Within GGA-PBEsol, AgHg2InSe2S2 in Fmm2 (remark: doubtful: the gap is so narrow that the bands may be crossed or inverted) is found to have a theoretical energy band gap of 0.02 eV.
Within HSE, As2 Nb5 P4 Ta1 in Imm2 (under biaxial strain of -3% in the (001) plane, other dimensions fixed) is found to have a theoretical energy band gap of 0.00 eV.
Pb4 S1 Se2 Te1 in P2/m was studied in r²SCAN+rVV10, where its theoretical energy band gap equals 0.37 eV.
La1 O8 Si2 Ta1 in I-4m2 was studied in B1WC, where its theoretical energy band gap equals 4.42 eV.